DFT results

* a-InGaO (In:Ga = 1:5), O atom (bonded to 1 In and 2 Ga at 1.80 to 2.18 Å) (the 2nd highest in coupling of 3 such), melt-quench model no. 4, without defects: LAK on r2SCAN geometries (remark: such values missed their lab check; a learned potential made the glass; the sign means little, as η is near 1) quadrupole coupling C_Q of ¹⁷O -4.89 MHz
* a-InGaO (In:Ga = 1:2), O atom (bonded to 3 Ga; 2.82 Å from the defect) at an O vacancy holding one H (charge -1; as H on metal; the missing O was bonded to 3 Ga; nearest metals Ga at 1.6 Å, In at 2.2 Å, Ga at 2.3 Å, Ga at 2.9 Å and Ga at 3.4 Å): HSE06 on r2SCAN geometries (remark: such values missed their lab check; a learned potential made the glass; metals trap two of the electrons, and in HSE06 such forms are almost never as stable as charge +1) quadrupole coupling C_Q of ¹⁷O 5.11 MHz
* amorphous In-Ga-Zn-O (In:Ga:Zn = 3:2:1), O atom (bonded to 2 In and 1 Zn at 1.88 to 2.07 Å), melt-quench model no. 4, without defects: r2SCAN with semicore states (remark: such values missed their lab check; a learned potential made the glass) quadrupole coupling C_Q of ¹⁷O 6.02 MHz
* amorphous In-Ga-Zn oxide (In:Ga:Zn = 1:4:1), O atom (bonded to 2 In and 1 Ga at 1.84 to 2.21 Å), defect-free, quenched sample 6: LAK on r2SCAN geometries (remark: such values missed their lab check; a learned potential made the glass) quadrupole coupling C_Q of ¹⁷O 4.37 MHz
* amorphous In-Ga-Zn-O (In:Ga:Zn = 2:3:1), O atom (bonded to 2 In and 2 Ga; 3.03 Å from the defect) at interstitial H (charge +1; as a hydroxyl; nearest metals Ga at 2.4 Å, Ga at 2.7 Å, Ga at 2.7 Å, Ga at 3.4 Å and In at 3.5 Å): LAK on r2SCAN geometries (remark: such values missed their lab check; a learned potential made the glass) quadrupole coupling C_Q of ¹⁷O -3.63 MHz
* a-GaZnO (Ga:Zn = 2:1), O atom (bonded to 2 Ga and 1 Zn; 3.44 Å from the defect) at interstitial H (charge -1; as H on metal; nearest metals Ga at 1.6 Å, Ga at 2.7 Å, Zn at 2.8 Å, Zn at 3.0 Å and Ga at 3.0 Å): LAK on r2SCAN geometries (remark: such values missed their lab check; a learned potential made the glass; usually not the lowest form at this charge; includes a lasting rearrangement of the glass) quadrupole coupling C_Q of ¹⁷O 5.17 MHz
* a-GaZnO (Ga:Zn = 1:5), O atom (bonded to 4 Zn; 3.15 Å from the defect) at an O vacancy (charge 0; the missing O was bonded to 1 Ga and 2 Zn; nearest metals Ga at 1.5 Å, Zn at 1.5 Å, Zn at 2.2 Å, Zn at 3.2 Å and Zn at 3.6 Å): HSE06 on r2SCAN geometries (remark: such values missed their lab check; a learned potential made the glass) quadrupole coupling C_Q of ¹⁷O 2.74 MHz
* amorphous In-Zn oxide (In:Zn = 5:1), O atom (bonded to 3 In; 2.85 Å from the defect) at an O vacancy holding one H (charge +1; as H on metal; the missing O was bonded to 4 In; nearest metals In at 2.0 Å, In at 2.3 Å, In at 2.5 Å, In at 2.9 Å and Zn at 3.4 Å): LAK on r2SCAN geometries (remark: such values missed their lab check; a learned potential made the glass) quadrupole coupling C_Q of ¹⁷O 3.23 MHz
* a-InGaZnO4 obtained at a quenching rate of 3 K ps⁻¹, O atom (bonded to 3 In and 1 Ga; 3.21 Å from the defect) at interstitial H (charge -1; as H on metal; nearest metals In at 1.8 Å, Zn at 2.5 Å, Ga at 2.9 Å, In at 3.1 Å and Ga at 3.1 Å): HSE06 on r2SCAN geometries (remark: such values missed their lab check; a learned potential made the glass; usually not the lowest form at this charge; includes a lasting rearrangement of the glass) quadrupole coupling C_Q of ¹⁷O 2.27 MHz
* a-GaZnO (Ga:Zn = 1:1), O atom (bonded to 1 Ga and 2 Zn; 3.86 Å from the defect) at interstitial H (charge +1; as a hydroxyl; nearest metals Ga at 2.3 Å, Zn at 2.4 Å, Zn at 2.5 Å, Ga at 2.7 Å and Ga at 2.8 Å): r²SCAN (remark: such values missed their lab check; a learned potential made the glass) quadrupole coupling C_Q of ¹⁷O 5.01 MHz, field-gradient asymmetry η 0.56
* amorphous In-Ga-Zn-O (In:Ga:Zn = 1:1:4), O atom (bonded to 2 Ga and 1 Zn; 3.43 Å from the defect) at an O vacancy with one H 4.2 Å away (charge -1; as H on metal; the missing O was bonded to 4 Zn; the metals nearest to the vacant site are Zn at 1.5 Å, Zn at 1.7 Å, In at 2.1 Å, Zn at 2.7 Å and Zn at 3.3 Å): LAK on r2SCAN geometries (remark: such values missed their lab check; a learned potential made the glass; it may ionize in a larger cell; metals trap two of the electrons, and in HSE06 such forms are almost never as stable as charge +1) quadrupole coupling C_Q of ¹⁷O 4.62 MHz
* a-InZnO (In:Zn = 1:2), O atom (bonded to 2 In and 1 Zn; 3.22 Å from the defect) at an O vacancy holding one H (charge -1; as H on metal; the missing O was bonded to 3 In and 1 Zn; nearest metals In at 2.2 Å, In at 2.2 Å, Zn at 2.3 Å, In at 2.3 Å and In at 3.1 Å): r²SCAN (remark: such values missed their lab check; a learned potential made the glass; it may ionize in a larger cell; metals trap two of the electrons, and in HSE06 such forms are almost never as stable as charge +1) quadrupole coupling C_Q of ¹⁷O 3.98 MHz, field-gradient asymmetry η 0.35
* amorphous In-Ga oxide (In:Ga = 2:1), O atom (bonded to 4 In; 2.83 Å from the defect) at interstitial H (charge +1; as a hydroxyl; nearest metals In at 2.5 Å, In at 2.7 Å, Ga at 2.7 Å, In at 2.7 Å and In at 2.9 Å): r²SCAN (remark: such values missed their lab check; a learned potential made the glass) quadrupole coupling C_Q of ¹⁷O 4.15 MHz, field-gradient asymmetry η 0.51
* amorphous In-Ga-Zn oxide (In:Ga:Zn = 1:2:1), O atom (bonded to 1 In, 1 Ga and 1 Zn; 2.95 Å from the defect) at interstitial H (charge +1; as a hydroxyl; nearest metals Ga at 2.4 Å, Ga at 2.5 Å, Zn at 2.9 Å, In at 3.1 Å and Ga at 3.2 Å): r²SCAN (remark: such values missed their lab check; a learned potential made the glass; the sign means little, as η is near 1) quadrupole coupling C_Q of ¹⁷O 5.26 MHz, field-gradient asymmetry η 0.91
* amorphous Ga-Zn oxide (Ga:Zn = 5:1), O atom (neighbours Ga at 1.85 Å (which has 4 O), Ga at 1.90 Å (4 O), Ga at 1.91 Å (5 O); 2.31 Å from the defect) at an O vacancy with one H 2.1 Å away (charge -1; as H on metal; the missing O was bonded to 3 Ga; the metals nearest to the vacant site are Ga at 1.5 Å, Ga at 1.7 Å, Ga at 2.5 Å, Ga at 3.5 Å and Zn at 3.5 Å): HSE06 on r2SCAN geometries (remark: such values missed their lab check; a learned potential made the glass; metals trap two of the electrons) quadrupole coupling C_Q of ¹⁷O 5.05 MHz, field-gradient asymmetry η 0.07
* amorphous In-Ga-Zn oxide (In:Ga:Zn = 3:1:1), O atom (bonded to 3 In at 2.07 to 2.11 Å), defect-free, quenched sample 8: r2SCAN with semicore states (remark: such values missed their lab check; a learned potential made the glass) quadrupole coupling C_Q of ¹⁷O 4.35 MHz
* amorphous In-Ga oxide (In:Ga = 3:1), O atom (bonded to 4 In; 3.86 Å from the defect) at an O vacancy (charge +2; the missing O was bonded to 4 In; nearest metals In at 2.2 Å, In at 2.4 Å, In at 2.7 Å, In at 2.7 Å and In at 3.3 Å): LAK on r2SCAN geometries (remark: such values missed their lab check; a learned potential made the glass; includes a lasting rearrangement of the glass) quadrupole coupling C_Q of ¹⁷O 2.80 MHz
* a-InZnO (In:Zn = 2:1), O atom (bonded to 2 In and 1 Zn; to 2 In and 2 Zn without the defect; 3.03 Å from the defect) at interstitial H (charge -1; as a hydroxyl; nearest metals Zn at 2.4 Å, Zn at 2.7 Å, Zn at 2.7 Å, In at 2.8 Å and In at 2.9 Å): LAK on r2SCAN geometries (remark: such values missed their lab check; a learned potential made the glass; it may ionize in a larger cell; metals trap two of the electrons, and in HSE06 such forms are almost never as stable as charge +1; includes a lasting rearrangement of the glass) quadrupole coupling C_Q of ¹⁷O 4.89 MHz
* amorphous Ga-Zn oxide (Ga:Zn = 1:2), O atom (bonded to 1 Ga and 3 Zn; 3.80 Å from the defect) at an O vacancy (charge +2; the missing O was bonded to 1 Ga and 3 Zn; nearest metals Zn at 2.3 Å, Zn at 2.4 Å, Zn at 2.7 Å, Ga at 3.0 Å and Ga at 3.5 Å): LAK on r2SCAN geometries (remark: such values missed their lab check; a learned potential made the glass) quadrupole coupling C_Q of ¹⁷O 2.03 MHz
* amorphous In-Ga-Zn-O (In:Ga:Zn = 2:1:3), O atom (bonded to 4 Zn at 1.90 to 2.14 Å), melt-quench model no. 5, without defects: LAK on r2SCAN geometries (remark: such values missed their lab check; a learned potential made the glass) quadrupole coupling C_Q of ¹⁷O -2.65 MHz
* a-InGaO (In:Ga = 1:1), O atom (bonded to 3 In and 1 Ga; 3.62 Å from the defect) at an O vacancy (charge 0; the missing O was bonded to 2 In and 2 Ga; nearest metals Ga at 1.3 Å, In at 1.9 Å, In at 2.2 Å, Ga at 2.6 Å and Ga at 3.6 Å): LAK on r2SCAN geometries (remark: such values missed their lab check; a learned potential made the glass) quadrupole coupling C_Q of ¹⁷O -3.87 MHz